| crystal | symmetry | case | theory | result |
|---|---|---|---|---|
| rhombohedral ordered Sc0.5In0.5N | No. 166 | under 4 GPa pressure | HSE06 hybrid DFT | calculated smallest direct gap 4.009 eV |
| tetragonal ordered BeSe0.4Te0.6 | No. 119 | - | sX-LDA | calculated smallest direct gap 2.277 eV; hole mass (harmonic mean over directions) 0.330 m_e |
| hexagonal ordered Rb0.5K0.5ScS2 | No. 187 | - | DSH | calculated smallest direct gap 4.619 eV |
| monoclinic MgAgGaSe3 (magnesium silver gallium selenide) | No. 8 | - | HSE06 hybrid DFT | calculated smallest direct gap 1.332 eV |